Computed values

rhombohedral In<sub>2</sub>N<sub>2</sub>Zr [#166] | r2SCAN+D3(BJ) | electron effective mass m*: 1.17 mₑ
hexagonal BaCdOS [#186] | r2SCAN meta-GGA | electron effective mass m*: 0.27 mₑ
hexagonal YSeF (yttrium selenide fluoride) [#187] | LAK | electron effective mass m*: 0.36 mₑ
trigonal GeSb<sub>2</sub>Sc<sub>2</sub>Te<sub>7</sub> [#164] | rVV10 | electron effective mass m*: 0.62 mₑ
monoclinic MgSSeTe<sub>2</sub>Zn<sub>3</sub> [#6] | DFT (PBEsol) | electron effective mass m*: 0.12 mₑ
CdMgAsO4F [C2/c] | r2SCAN+D3(BJ)-ATM | electron effective mass m*: 0.36 mₑ
orthorhombic Pb<sub>4</sub>SSe<sub>2</sub>Te [#25] | r2SCAN meta-GGA | electron effective mass m*: 0.19 mₑ
tetragonal HgMgS<sub>2</sub> [#115] | DFT (PBEsol) | electron effective mass m*: 0.14 mₑ
tetragonal Al<sub>2</sub>InSb<sub>4</sub>Sc [#82] | HSE06 hybrid DFT | electron effective mass m*: 0.35 mₑ
tetragonal Cu<sub>2</sub>MgS<sub>4</sub>Si [#121] | r2SCAN meta-GGA | electron effective mass m*: 0.28 mₑ
orthorhombic La<sub>2</sub>SSe<sub>2</sub> [#71] | mTASK | electron effective mass m*: 0.89 mₑ
rhombohedral I<sub>6</sub>InNa<sub>3</sub> [#148] | DFT (PBEsol) | electron effective mass m*: 0.45 mₑ
cubic AuO<sub>6</sub>Sr<sub>2</sub>Y [#225] | HSE06 hybrid DFT (remark: doubtful) | electron effective mass m*: 0.45 mₑ
KIBr2 [P63/mmc] | DFT-LDA | electron effective mass m*: 0.64 mₑ
triclinic B<sub>2</sub>Ba<sub>2</sub>CaS<sub>2</sub>Se<sub>4</sub> [#2] | HISS | electron effective mass m*: 0.82 mₑ
monoclinic KSTl [#11] | PBEsol+D3(BJ) | electron effective mass m*: 0.40 mₑ
SrCd2PbTeSe3 [Pm] | vdW-DF3-opt1 | electron effective mass m*: 0.30 mₑ
orthorhombic Hg<sub>2</sub>Pb<sub>5</sub>S<sub>6</sub>Se [#44] | AM05 | electron effective mass m*: 0.81 mₑ
rhombohedral BeMg<sub>3</sub>Se<sub>2</sub>Te<sub>2</sub> [#160] | r2SCAN meta-GGA | electron effective mass m*: 0.22 mₑ
tetragonal BHfNaO<sub>4</sub> [#82] | HISS | electron effective mass m*: 0.60 mₑ
tetragonal Mg<sub>2</sub>Na<sub>2</sub>PSb [#129], 2/2 superlattice | r2SCAN meta-GGA | electron effective mass m*: 0.46 mₑ
triclinic P<sub>2</sub>S<sub>3</sub> (diphosphorus trisulfide) [#2] | OFR2 | electron effective mass m*: 1.07 mₑ
calcium hexafluorosilicate [Fm$\bar{3}$m] | vdW-DF-cx | electron effective mass m*: 0.57 mₑ
rhombohedral AuF<sub>6</sub>Na [#148] | r2SCAN meta-GGA (remark: doubtful) | electron effective mass m*: 2.41 mₑ
monoclinic Pb<sub>2</sub>SSe<sub>2</sub>Sn<sub>2</sub>Te [#8] | HSE06 hybrid DFT (remark: doubtful) | electron effective mass m*: 0.14 mₑ
MgGeO3 [P21/m] | mBJ | electron effective mass m*: 0.50 mₑ
orthorhombic Ca<sub>2</sub>O<sub>4</sub>Zr [#55] | DFT-LDA | electron effective mass m*: 0.90 mₑ
tetragonal Au<sub>2</sub>CaSiTe<sub>4</sub> [#121] | DFT (PBEsol) (remark: doubtful: the gap is so narrow that the bands may be inverted) | electron effective mass m*: 0.05 mₑ
Ca2ScBiO6 [R-3] | optPBE-vdW | electron effective mass m*: 0.84 mₑ
Cd4MgSe4Te [Imm2] | mBEEF | electron effective mass m*: 0.14 mₑ
orthorhombic CaMg<sub>2</sub>SSe<sub>2</sub> [#44] | r2SCAN meta-GGA | electron effective mass m*: 0.48 mₑ
orthorhombic BaS<sub>2</sub>Se<sub>2</sub>Tl<sub>2</sub> [#66] | DFT (PBEsol) | electron effective mass m*: 0.37 mₑ